Calculated properties

## CuAgPdSn [P21], 2 + 2 superlattice
r2SCAN meta-GGA results
remark: doubtful: it includes the strain energy of another functional's geometry
formation enthalpy: -0.15 eV atom⁻¹

## PtCd2Zn [Pmm2, orthorhombic]
DFT (PBEsol) results
remark: doubtful: it includes the strain energy of another functional's geometry
formation enthalpy: -0.17 eV atom⁻¹

## MoVTe2Se2 [P3m1, trigonal]
DFT-LDA results
remark: doubtful: it includes the strain energy of another functional's geometry
formation enthalpy: -0.46 eV atom⁻¹

## MoTe2, sheet
r²SCAN+rVV10 results
formation enthalpy: -0.22 eV atom⁻¹